Simulation summary

| formula | space group | system | theory | calculated gap between the highest occupied and lowest unoccupied levels [eV] |
|---|---|---|---|---|
| triclinic Ga3Al3AsSb5 | P1 | neutral arsenic on the gallium site (As_Ga) (next to 1 As and 3 Sb), 24-site supercell | PBE+D3(BJ) | 0.000 |
| trigonal CdMn3Se4 | P3m1 | bismuth-for-selenium substitution (Bi_Se) (site 4 of 4), doped with 6.25% bismuth and biaxially strained by +2.4% in the (0001) plane | DFT (PBE) | 0.000 |